compound  symmetry  theory  interband ε2 (0.5 eV)  interband ε2 (0.75 eV)  interband ε2 (1 eV)  interband ε2 (1.25 eV)  interband ε2 (1.5 eV)  interband ε2 (2 eV)
CaCo2Ga9  P6/mmm, hexagonal  r2SCAN  8.9  14  25  37  37  36